DFT results

DFT-r2SCAN gives the Al-Sn compound Al₆Sn₅ (#167) a Debye temperature (elastic) of 320.3 K.